## low-density a-InGaZnO4 (ρ = 5.24 g/cm³), In atom (bonded to 5 O at 2.05 to 2.38 Å), defect-free, quenched sample 8
HSE06 on r²SCAN geometries results
remark: such values missed their lab check, which had only other elements; a learned potential made the glass
¹¹⁵In quadrupole coupling C_Q (eQV_zz/h): 151 MHz